First-principles data

In the lab, unstrained ZrC (NaCl type (B1), Fm-3m) shows a bulk modulus of 214.2 GPa (298 K, sample density 6.118 g/cm3). Calculations on ZrC (zirconium monocarbide) (#225) (keeping the NbC lattice) with DFT (PBEsol) yield a bulk modulus B of 408 GPa.
With DFT (PBEsol), we obtain for ordered AlAs0.5Sb0.5 (#115) (under uniaxial strain of +2% in the [110] direction) a cell volume per atom of 26.1 A^3/atom.
With DFT-LDA, we obtain for ordered Sn0.5Ge0.5Se0.75Te0.25 (#123) an isotropic shear modulus μ (Hill approximation) of 37.84 GPa, a VRH-averaged elastic modulus E of 93.99 GPa, an elastic stiffness constant C11 of 167.1 GPa, an elastic stiffness constant C12 of 7.85 GPa, an elastic stiffness constant C13 of 8.52 GPa and an elastic stiffness constant C33 of 162.2 GPa.
Experiment gives unstrained CoNi (Fm-3m) a saturation moment per atom of 1.2 μB (extrapolated to 0 K and infinite field, magnetic induction). Calculations on CoNi (#123) ((001)-plane biaxial strain: +0.75%) with DFT (PBEsol) yield a magnetic moment of 1.11 μ_B/atom.
With PBE+D3(BJ), we obtain for Cu3Al5 (#25) (under uniaxial strain of -2.25% in the [001] direction) a DOS within ~0.2 eV of EF of 0.336 states/eV per atom.
With MACE-MPA-0 (machine-learned potential), we obtain for Hg2Nb2O7 pyrochlore a lowest q = 0 optical phonon frequency ν_opt (minus sign if imaginary) of -133.4 cm-1.
With DFT (PBEsol), we obtain for InGaO3 (R32) (+1% biaxial strain in the (0001) plane) an a of 5.336 Å, a unit-cell parameter c of 13.79 Å, a ρ_calc of 6.814 g/cm^3, an average nearest-neighbour interatomic distance of 2.040 Å, a d_min(O–first shell) of 1.992 Å and a longest O bond length in the first coordination shell of 2.101 Å.
With EAM (force field), we obtain for NiAl3 (I4/mmm) a lowest q = 0 optical phonon frequency ν_opt (minus sign if imaginary) of 162.9 cm-1.